First-principles data

We ran G₀W₀@r²SCAN+U on delafossite copper(I) ferrite [R$\bar{3}$m, No. 166] (start: r²SCAN+U) and found that its G0W0(r2SCAN+U) quasiparticle gap is 1.24 eV, its minimum direct quasiparticle gap within a single spin channel (G_0W_0, r²SCAN+U starting point) is 1.39 eV, its energy separation between spin-up and spin-down conduction band minima from single-shot GW on r2SCAN+U is 0.00 eV and its valence band edge spin splitting (G0W0 on r2SCAN+U) is 0.00 eV. In experiments on it, the band gap is 1.5 eV (delafossite).